Calculated properties

4H-silicon carbide, Ru interstitial defect (Ru_{i}), 4H polytype, charge +1, spin 1/2, about Cs symmetry, nucleus: Si with 4 C at 1.86 to 1.93 Å and 1 Ru at 2.63 Å, 2.63 Å from the atom with the most spin
functional: r²SCAN on HSE06 geometries
remark: the isotropic part lacks core polarization
²⁹Si isotropic hyperfine coupling constant: -39.7 MHz
²⁹Si anisotropic HFCC A_aniso (A∥ = A_iso + 2A_aniso): -1.38 MHz